First-principles data

amorphous Si28B6P4O75 (BPSG, 3 B : 2 P : 14 Si), reaction Si-O + HBr → Si-Br + H-O of one molecule with one Si-O bond, at one 1.63 Å bond picked as typical, with the attacked Si bonded to 4 O, and the leaving O to 2 Si at an angle of 141° to the bond by PBE0-D3(BJ) on r2SCAN+rVV10 geometries (remark: barely checked against measurements; the glass is a bond-switching model; probably about 0.2 eV too low, to judge by coupled cluster on molecules) → barrier height ΔE‡ relative to the infinitely separated molecule and glass 1.80 eV, ETS − E(lowest state of the molecule beside the bond) 1.86 eV
InGaZnO4 with an amorphous structure, reaction Zn-O + H2 → Zn-H + H-O of one molecule with one Zn-O bond, at one 2.05 Å bond picked as typical, with the attacked Zn bonded to 5 O, and the leaving O to 2 In and 2 Zn at angles of 94°, 101° and 118° to the bond by r2SCAN on r2SCAN+rVV10 geometries (remark: barely checked against measurements; a learned potential made the glass; probably about 0.2 eV too low, to judge by coupled cluster on molecules; the search is unsure in glasses with a metal; reducing the cations instead may be far more favourable) → barrier height ΔE‡ relative to the infinitely separated molecule and glass 1.74 eV, ETS − E(lowest state of the molecule beside the bond) 0.40 eV
TiSi2O6 with an amorphous structure, reaction Si-O + NH3 → Si-NH2 + H-O of one molecule with one Si-O bond, at one 1.61 Å bond picked for a low product, with the attacked Si bonded to 4 O, and the leaving O to 1 Si and 1 Ti at an angle of 159° to the bond by r2SCAN on r2SCAN+rVV10 geometries (remark: barely checked against measurements; a learned potential made the glass; other bonds change too; probably about 0.2 eV too low, to judge by coupled cluster on molecules; the search is unsure in glasses with a metal; the highest of 3 saddles; includes a lasting rearrangement of the glass) → barrier height ΔE‡ relative to the infinitely separated molecule and glass 0.29 eV
α-cristobalite SiO2(101) with 4.9 NH2 per 100 Å², etch step (*O)SiF3 + HF(g) + H2O(g) → *OH + H2O(g) + SiF4(g) (HF breaking the last Si-O back bond, with H2O as the proton's relay; once the site has reacted with 2 HF), 1.63 nm² cell by RPBE//r2SCAN+rVV10 (remark: r2SCAN+rVV10 missed its lab check on barriers; a higher saddle may lie on the way; a lower path may exist; the saddle covers only a later part of the step; the surface is metastable, as it has a lower form) → transition-state energy relative to the separated reactants 0.75 eV
WO3 with an amorphous structure, reaction W-O + HBr → W-Br + H-O of one molecule with one W-O bond, at one 1.69 Å bond picked as typical, with the attacked W bonded to 5 O, and the leaving O to 1 W by rev-vdW-DF2 on r2SCAN+rVV10 geometries (remark: barely checked against measurements; a learned potential made the glass; its cells are open ones, with large voids; probably about 0.2 eV too low, to judge by coupled cluster on molecules; the search is unsure in glasses with a metal; the attacked bond doesn't fully break) → barrier height ΔE‡ relative to the infinitely separated molecule and glass 0.62 eV, ETS − E(lowest state of the molecule beside the bond) 1.04 eV
SiOCN (amorphous, 11 at% H, model formula Si40O40N18C10H14), reaction Si-C + HBr → Si-Br + H-C of one molecule with one Si-C bond, at one 1.88 Å bond picked as typical, with the attacked Si bonded to 2 O, 1 N and 1 C, and the leaving C to 2 H and 2 Si at angles of 106°, 106° and 129° to the bond by rev-vdW-DF2 on r2SCAN+rVV10 geometries (remark: barely checked against measurements; the glass is a bond-switching model; probably about 0.2 eV too low, to judge by coupled cluster on molecules) → barrier height ΔE‡ relative to the infinitely separated molecule and glass 1.73 eV, ETS − E(lowest state of the molecule beside the bond) 2.27 eV
ZnSnO3 with an amorphous structure, reaction Zn-O + H2O → Zn-OH + H-O of one molecule with one Zn-O bond, lowest found in a search over such bonds by PBE0-D3(BJ) on r2SCAN+rVV10 geometries (remark: barely checked against measurements; a learned potential made the glass; probably about 0.2 eV too low, to judge by coupled cluster on molecules; the search is unsure in glasses with a metal; includes a lasting rearrangement of the glass) → barrier height ΔE‡ relative to the infinitely separated molecule and glass 0.04 eV
Zr2Al2O7 with an amorphous structure, reaction Zr-O + NH3 → Zr-NH2 + H-O of one molecule with one Zr-O bond, at one 2.02 Å bond picked as typical, with the attacked Zr bonded to 7 O, and the leaving O to 1 Al and 2 Zr at angles of 106° and 121° to the bond by rev-vdW-DF2 on r2SCAN+rVV10 geometries (remark: barely checked against measurements; a learned potential made the glass; other bonds change too; probably about 0.2 eV too low, to judge by coupled cluster on molecules; the search is unsure in glasses with a metal; the attacked bond doesn't fully break; includes a lasting rearrangement of the glass) → barrier height ΔE‡ relative to the infinitely separated molecule and glass 3.39 eV
La2Si2O7 with an amorphous structure, reaction La-O + NH3 → La-NH2 + H-O of one molecule with one La-O bond, at one 2.43 Å bond picked as typical, with the attacked La bonded to 8 O, and the leaving O to 1 Si and 2 La at angles of 108° and 157° to the bond by rev-vdW-DF2 on r2SCAN+rVV10 geometries (remark: barely checked against measurements; a learned potential made the glass; other bonds change too; probably about 0.2 eV too low, to judge by coupled cluster on molecules; the search is unsure in glasses with a metal; includes a lasting rearrangement of the glass; a higher saddle may lie on the way) → barrier height ΔE‡ relative to the infinitely separated molecule and glass 1.42 eV
a-Si:H with 10 at.% H (H12Si108 model), reaction Si-Si + H2S → Si-SH + H-Si of one molecule with one Si-Si bond, at one 2.39 Å bond picked for a low transition state, with the attacked Si bonded to 4 Si, and the leaving Si to 4 Si at angles of 94°, 120° and 124° to the bond by r2SCAN on r2SCAN+rVV10 geometries (remark: barely checked against measurements; a learned potential made the glass; other bonds change too; some cells of the glass have a lower form; probably about 0.2 eV too low, to judge by coupled cluster on molecules) → barrier height ΔE‡ relative to the infinitely separated molecule and glass 1.13 eV
amorphous Si3N4 with 4.3 NH2 and 4.3 NH per nm², etch step (*N)2(*NH)SiF + HCl(g) → (*N)2SiClF···*NH2 (HCl adding across the Si-N back bond (to *NH)), at the Si that starts bonded to F at 1.61, N at 1.70, N at 1.78 and N at 1.82 Å, 1.16 nm² cell by RPBE//r2SCAN+rVV10 (remark: r2SCAN+rVV10 missed its lab check on barriers; a barrierless path may exist; a higher saddle may lie on the way; its edge-sharing tetrahedra may be unusually reactive; one patch of a glass that a learned potential made; one site of one small amorphous model; other bonds change too; the surface is metastable, as it has a lower form) → transition-state energy relative to the separated reactants 0.71 eV, activation energy of the reverse reaction 2.69 eV
Ge(110) with one F on each top Ge atom, etch step (*Ge)GeF3 + Br(g) → *Ge• + GeBrF3(g) (Br• breaking the last Ge-Ge back bond; once the site has reacted with 2 F2), 1.36 nm² cell by RPBE//r2SCAN+rVV10 (remark: r2SCAN+rVV10 missed its lab check on barriers; semilocal DFT tends to lower or remove radicals' barriers; without the halogen atom's spin-orbit coupling) → transition-state energy relative to the separated reactants 0.44 eV
SrTiO3 with an amorphous structure, reaction Sr-O + H2 → Sr-H + H-O of one molecule with one Sr-O bond, at one 2.48 Å bond picked as typical, with the attacked Sr bonded to 6 O, and the leaving O to 1 Ti and 3 Sr at angles of 99°, 110° and 149° to the bond by rev-vdW-DF2 on r2SCAN+rVV10 geometries (remark: barely checked against measurements; a learned potential made the glass; other bonds change too; probably about 0.2 eV too low, to judge by coupled cluster on molecules; the search is unsure in glasses with a metal; reducing the cations instead may be far more favourable; the attacked bond doesn't fully break) → barrier height ΔE‡ relative to the infinitely separated molecule and glass 2.00 eV, ETS − E(lowest state of the molecule beside the bond) 1.39 eV
bare monoclinic HfO2(-111), reaction ZrCp(NMe2)3 → Zr(C5H5)(NMe2)2* + NMe2* (dissociative adsorption), 1.31 nm² cell by ωB97M-V//r2SCAN+rVV10 (remark: r2SCAN+rVV10 missed its lab check on barriers) → transition-state energy relative to the separated reactants -2.26 eV, reverse reaction barrier 1.41 eV
P-doped amorphous SiO2 (PSG) with eight Si atoms for every P atom (simulation cell Si32P4O74), reaction Si-O + H2S → Si-SH + H-O of one molecule with one Si-O bond, at one 1.63 Å bond picked for a low transition state, with the attacked Si bonded to 4 O, and the leaving O to 2 Si at an angle of 127° to the bond by rev-vdW-DF2 on r2SCAN+rVV10 geometries (remark: barely checked against measurements; the glass is a bond-switching model; probably about 0.2 eV too low, to judge by coupled cluster on molecules) → barrier height ΔE‡ relative to the infinitely separated molecule and glass 0.99 eV, ETS − E(lowest state of the molecule beside the bond) 1.26 eV
hydrogen-free a-SiOC containing 9 at.% carbon (Si42C10O64 cell), reaction Si-O + H2S → Si-SH + H-O of one molecule with one Si-O bond, at one 1.67 Å bond picked for a low transition state and for a low product, with the attacked Si bonded to 4 O, and the leaving O to 2 Si at an angle of 133° to the bond by r2SCAN on r2SCAN+rVV10 geometries (remark: barely checked against measurements; the glass is a bond-switching model; probably about 0.2 eV too low, to judge by coupled cluster on molecules) → barrier height ΔE‡ relative to the infinitely separated molecule and glass 0.80 eV, ETS − E(lowest state of the molecule beside the bond) 1.01 eV
Al3O3N with an amorphous structure, reaction Al-N + NH3 → Al-NH2 + H-N of one molecule with one Al-N bond, at one 2.04 Å bond picked for a low transition state, with the attacked Al bonded to 1 O and 3 N, and the leaving N to 4 Al at angles of 107°, 110° and 112° to the bond by PBE0-D3(BJ) on r2SCAN+rVV10 geometries (remark: barely checked against measurements; a learned potential made the glass; other bonds change too; probably about 0.2 eV too low, to judge by coupled cluster on molecules; the search is unsure in glasses with a metal) → barrier height ΔE‡ relative to the infinitely separated molecule and glass 0.95 eV
HfAl2O5 with an amorphous structure, reaction Hf-O + NH3 → Hf-NH2 + H-O of one molecule with one Hf-O bond, at one 2.12 Å bond picked as typical, with the attacked Hf bonded to 6 O, and the leaving O to 2 Al and 1 Hf at angles of 117° and 132° to the bond by rev-vdW-DF2 on r2SCAN+rVV10 geometries (remark: barely checked against measurements; a learned potential made the glass; other bonds change too; probably about 0.2 eV too low, to judge by coupled cluster on molecules; the search is unsure in glasses with a metal; the attacked bond doesn't fully break) → barrier height ΔE‡ relative to the infinitely separated molecule and glass 2.65 eV
4H-SiC(000-1), with one H on each top C atom, etch step (*Si)3CH + NF2(g) → (*Si)3C• + NHF2(g) (NF2• taking H), 0.98 nm² cell by HSE06-D3(BJ)//r2SCAN+rVV10 with a CCSD(T) cluster correction (remark: this method missed its lab check on barriers; on the hexagonally stacked one of this polytype's two terraces; semilocal DFT tends to lower or remove radicals' barriers) → transition-state energy relative to the separated reactants 0.89 eV
silicon-rich amorphous SiN:H containing 13 at.% hydrogen (modeled as Si52N56H16), reaction Si-N + HCl → Si-Cl + H-N of one molecule with one Si-N bond, at one 1.73 Å bond picked as typical, with the attacked Si bonded to 1 H, 2 N and 1 Si, and the leaving N to 3 Si at angles of 108° and 127° to the bond by rev-vdW-DF2 on r2SCAN+rVV10 geometries (remark: barely checked against measurements; the glass is a bond-switching model; probably about 0.2 eV too low, to judge by coupled cluster on molecules; the highest of 2 saddles; the attacked bond doesn't fully break; a higher saddle may lie on the way) → barrier height ΔE‡ relative to the infinitely separated molecule and glass 1.21 eV, ETS − E(lowest state of the molecule beside the bond) 1.64 eV
amorphous TiO2, reaction Ti-O + CH3OH → Ti-OCH3 + H-O of one molecule with one Ti-O bond, at one 1.93 Å bond picked for a low product, with the attacked Ti bonded to 5 O, and the leaving O to 2 Ti at an angle of 155° to the bond by PBE0-D3(BJ) on r2SCAN+rVV10 geometries (remark: barely checked against measurements; a learned potential made the glass; other bonds change too; probably about 0.2 eV too low, to judge by coupled cluster on molecules; the search is unsure in glasses with a metal; the attacked bond doesn't fully break; includes a lasting rearrangement of the glass) → barrier height ΔE‡ relative to the infinitely separated molecule and glass 1.14 eV
Al2SiO5 with an amorphous structure, reaction Si-O + H2 → Si-H + H-O of one molecule with one Si-O bond, at one 1.61 Å bond picked as typical, with the attacked Si bonded to 4 O, and the leaving O to 2 Si at an angle of 144° to the bond by PBE0-D3(BJ) on r2SCAN+rVV10 geometries (remark: barely checked against measurements; a learned potential made the glass; other bonds change too; probably about 0.2 eV too low, to judge by coupled cluster on molecules; the search is unsure in glasses with a metal) → barrier height ΔE‡ relative to the infinitely separated molecule and glass 2.63 eV, ETS − E(lowest state of the molecule beside the bond) 2.79 eV
a-SiC:H (42 at.% H, Si40C44H60), reaction Si-CH3 + H2S → Si-SH + CH4 of one molecule with one Si-CH3 bond, at one 1.89 Å bond picked as typical, with the attacked Si bonded to 4 C, and the leaving C to 3 H and 1 Si at angles of 111°, 111° and 112° to the bond by r2SCAN on r2SCAN+rVV10 geometries (remark: barely checked against measurements; the glass is a bond-switching model; probably about 0.2 eV too low, to judge by coupled cluster on molecules) → barrier height ΔE‡ relative to the infinitely separated molecule and glass 2.85 eV, ETS − E(lowest state of the molecule beside the bond) 1.66 eV
amorphous GeSe, reaction Ge-Ge + H2 → Ge-H + H-Ge of one molecule with one Ge-Ge bond, at one 2.52 Å bond picked as typical, with the attacked Ge bonded to 4 Ge, and the leaving Ge to 2 Se and 2 Ge at angles of 85°, 114° and 120° to the bond by r2SCAN+rVV10 (remark: barely checked against measurements; a learned potential made the glass; other bonds change too; probably about 0.2 eV too low, to judge by coupled cluster on molecules; the highest of 3 saddles) → barrier height ΔE‡ relative to the infinitely separated molecule and glass 1.37 eV, ETS − E(lowest state of the molecule beside the bond) 1.21 eV